| Crystal | Space group | Case | Functional | Density of states within about 0.4 eV of the Fermi level [states/eV per atom] |
|---|---|---|---|---|
| Ti<sub>2</sub>TaMo<sub>3</sub> | P3m1 | neutral Mo vacancy (next to 3 Mo, 3 Ta and 2 Ti), 36-atom simulation cell | r²SCAN+SOC | 1.017 |